Computed values

HSE06 hybrid DFT predicts that C on O's site next to N on O's site in α-quartz SiO2 [P3221] (charge 0, spin 1/2, about C1 symmetry, nucleus: O with 2 Si at 1.61 to 1.62 Å, 2.81 Å from the atom with the most spin) has an isotropic hyperfine interaction with the oxygen-17 nucleus of -24.2 MHz, an A_dip(¹⁷O) (A∥ = A_iso + 2A_dip) of -2.52 MHz, an eQV_zz/h at the ¹⁷O nucleus of -5.49 MHz, a quadrupolar asymmetry parameter η_Q of 0.14, a local spin population from Voronoi analysis of 0.020 electrons and an integrated s spin density inside the atomic PAW sphere of 0.003 electrons.